Simulation summary

| Formula | Symmetry | Case | Functional | Result | experiment |
|---|---|---|---|---|---|
| KFe5O8 | P4_332, #212 | - | r2SCAN+U | calculated density 4.68 g/cm3; energy above the convex hull of competing phases 102 meV atom⁻¹ | - |
| CsV3Se2S | P2_1/m, #11 | - | r2SCAN+D4 | calculated density 4.66 g/cm3; energy above the convex hull of competing phases 46 meV atom⁻¹; DOS(EF) 0.24 per eV per atom | - |
| PdF2 | P21/c | no spin | r2SCAN+U | calculated density 5.50 g/cm3 | PdF2 (phase not stated): density 5.8 g/cm³ (293 K) |
| Cr5B2 | Pmmn | - | r2SCAN | calculated density 6.57 g/cm3; energy above the convex hull of competing phases 31 meV atom⁻¹; cohesive energy of the solid 4.47 eV atom⁻¹; DOS(EF) 0.37 per eV per atom | - |
| Ti3BO | Cmcm, #63 | - | PBEsol | calculated density 5.05 g/cm3; energy above the convex hull of competing phases 26 meV atom⁻¹; DOS(EF) 0.70 per eV per atom | - |
| Ca3Ag4Si3 | Cmcm | - | r2SCAN | calculated density 5.16 g/cm3; energy above the convex hull of competing phases 31 meV atom⁻¹; cohesive energy of the solid 3.55 eV atom⁻¹; DOS(EF) 0.27 per eV per atom | - |
| Ni2TeS2 | Pbcn, #60 | - | r2SCAN+rVV10 | calculated density 6.33 g/cm3; energy above the convex hull of competing phases 161 meV atom⁻¹; cohesive energy of the solid 3.96 eV atom⁻¹; DOS(EF) 0.51 per eV per atom | - |
| Ho2CrO5 | Pnma, #62 | - | r2SCAN+U | calculated density 7.45 g/cm3 | - |
| Na3Os5Pb2 | P-3m1, #164 | - | r2SCAN | calculated density 11.13 g/cm3; energy above the convex hull of competing phases 92 meV atom⁻¹; cohesive energy of the solid 4.98 eV atom⁻¹; DOS(EF) 0.53 per eV per atom | - |
| RuSiO6 | P-421m | - | r2SCAN+rVV10 | calculated density 3.74 g/cm3; energy above the convex hull of competing phases 157 meV atom⁻¹; cohesive energy of the solid 5.05 eV atom⁻¹ | - |
| RbW4O12 | Im-3m | - | r2SCAN | calculated density 7.42 g/cm3; energy above the convex hull of competing phases 101 meV atom⁻¹; cohesive energy of the solid 6.19 eV atom⁻¹; DOS(EF) 0.12 per eV per atom | - |
| BaCaB4C4 | P2/c, #13 | - | r2SCAN | calculated density 3.65 g/cm3; energy above the convex hull of competing phases 66 meV atom⁻¹; cohesive energy of the solid 6.25 eV atom⁻¹; DOS(EF) 0.06 per eV per atom | - |
| Cu3In | C2/m, #12 | NM calculation | r2SCAN | calculated density 8.60 g/cm3; cohesive energy of the solid 3.53 eV atom⁻¹; DOS(EF) 0.302 per eV per atom | - |
| GeSb2O7 | P2_1/c, #14 | - | r2SCAN+rVV10 | calculated density 6.62 g/cm3; energy above the convex hull of competing phases 21 meV atom⁻¹; cohesive energy of the solid 4.55 eV atom⁻¹ | - |
| tetragonal MoO2 | - | - | r2SCAN+U | calculated density 6.13 g/cm3; energy above the convex hull of competing phases -93 meV atom⁻¹; DOS(EF) 0.10 per eV per atom | MoO2 (tugarinovite, P21/c): density 6.46 g/cm³ |
| Ti3VRu8Ge4 | Pm-3m, #221 | - | r2SCAN | calculated density 9.82 g/cm3; energy above the convex hull of competing phases 0 meV atom⁻¹; cohesive energy of the solid 5.97 eV atom⁻¹; DOS(EF) 0.04 per eV per atom | - |
| NaCl-type CrC | - | NM calculation | r2SCAN | calculated density 6.40 g/cm3; cohesive energy of the solid 5.27 eV atom⁻¹; DOS(EF) 1.005 per eV per atom | - |
| W2MoO7 | P-1, #2 | - | r2SCAN+U+rVV10 | calculated density 8.16 g/cm3; energy above the convex hull of competing phases 43 meV atom⁻¹ | - |
| ThTe2 | P4/n | - | r2SCAN+rVV10 | calculated density 8.05 g/cm3; energy above the convex hull of competing phases -44 meV atom⁻¹; cohesive energy of the solid 5.17 eV atom⁻¹ | - |
| LiMn2N3 | R-3m | - | r2SCAN | calculated density 4.34 g/cm3; energy above the convex hull of competing phases 199 meV atom⁻¹; cohesive energy of the solid 4.09 eV atom⁻¹; DOS(EF) 0.27 per eV per atom | - |
| VAg2As2 | R-3m | - | r2SCAN+rVV10 | calculated density 7.75 g/cm3; energy above the convex hull of competing phases 207 meV atom⁻¹; cohesive energy of the solid 3.55 eV atom⁻¹; DOS(EF) 0.18 per eV per atom | - |
| wurtzite LiBr | P6_3mc, #186 | - | r2SCAN+rVV10 | calculated density 2.94 g/cm3; energy above the convex hull of competing phases 13 meV atom⁻¹; cohesive energy of the solid 3.27 eV atom⁻¹ | LiBr (Fm-3m): density 3.47 g/cm³ (given as specific gravity), cohesive energy 149.7 kcal/mol (298 K) |
| NbMoSn2 | Pmma, #51 | - | r2SCAN | calculated density 7.11 g/cm3; energy above the convex hull of competing phases 94 meV atom⁻¹; cohesive energy of the solid 4.65 eV atom⁻¹; DOS(EF) 0.50 per eV per atom | - |
| V7Si4Se18 | C2/m | - | r2SCAN+rVV10 | calculated density 4.91 g/cm3; cohesive energy of the solid 4.32 eV atom⁻¹ | - |